Computed values

Compound	Symmetry	System	Functional	Remark	Result	observed
SiSn	#51	under 8 GPa pressure	HSE06	-	calculated bandgap 0.00 eV	-
Al5P3As2	R3m	+2.4% biaxial strain in the (0001) plane	LDA	-	calculated minimum direct band gap 1.789 eV	-
KSTeY	#160	-	HSE06	-	calculated bandgap 2.19 eV	-
CsKLi4Rb2Te4	#107	(001) biaxial strain, ε = +1.5%	PBEsol	-	static relative permittivity 9.0	-
Mg2O6SbY	#148	-	PBEsol	-	Θ_D (elastic) 586.8 K	-
BGa2InP4	#160	(0001) biaxial strain, ε = +0.5%	HSE06	-	calculated bandgap 0.84 eV	-
Ag3Te2	P4mm	-	PBEsol	-	frequency of the lowest Γ-point optical mode (negative values denote imaginary frequencies) 56.46 cm⁻¹; phonon-limited basal-plane resistivity at 300 K 29.32 μΩ-cm; ρ_c (phonon-limited, 300 K) 38.62 μΩ-cm; EPC constant λ 0.302; electron mean free path at 300 K 7.218 nm	-
tetragonal F2Mg	-	Pnnm starting model	r²SCAN	-	calculated minimum direct band gap 8.106 eV	band gap 12.0 eV
InAlSe3	Cc	-	PBEsol	-	electron effective mass 0.15 m0	-
CuPd3	#139	-	PBEsol	-	DOS near E_F (about ±0.2 eV) 1.343 states/eV per atom; ⟨v_F⟩ 2.450 10⁵ m/s	-
HfSSe3Ti	#5	-	HISS	doubtful: it includes the strain energy of another functional's geometry	HfTiS4–HfTiSe4 mixing energy (C2/c endmembers as reference) 3.945 meV per atom	-
c-N4Zr3	#220	(001) biaxial strain, ε = +1%	HSE06	-	calculated minimum direct band gap 1.478 eV; total energy per atom referenced to zero strain 2.926 meV per atom; mean in-plane stress (negative in compression) 4.023 GPa	unstrained N4Zr3 (cubic (c-N4Zr3), I-43d): band gap 1.6 eV
BiNaO6Sc2	#146	under 16 GPa pressure	optPBE-vdW	without LO-TO splitting	top zone-centre optical mode 699 cm⁻¹	-
Ni3Au3Pd2	C222	-	EAM (force field)	-	Voigt–Reuss–Hill shear modulus 37.03 GPa; Hill Young's modulus E_H 103.0 GPa; frequency of the highest optical mode at Γ in the computed cell 199.4 cm⁻¹; Ni3Pd–Au3Pd mixing energy (I4/mmm endmembers as reference) -13.85 meV per atom; Voigt-Reuss-Hill Poisson ratio ν_VRH 0.390; longitudinal sound velocity v_l (polycrystalline) 3.814 km s⁻¹	-
Al2N5Sc3	#139	-	r²SCAN	-	Voigt–Reuss–Hill shear modulus 174.8 GPa; Hill Young's modulus E_H 415.9 GPa; elastic constant C11 471.1 GPa; elastic constant C12 56.91 GPa; elastic constant C13 136.2 GPa	-
zeta-N3Ti4	-	-	PET-MAD-S 1.6 (machine-learned potential)	doubtful: the cell is unstable against strain in DFT	Voigt–Reuss–Hill shear modulus 117.3 GPa; Hill Young's modulus E_H 296.5 GPa; elastic constant C11 401.8 GPa; elastic constant C12 105.2 GPa; elastic constant C13 122.3 GPa; elastic constant C33 376.8 GPa	-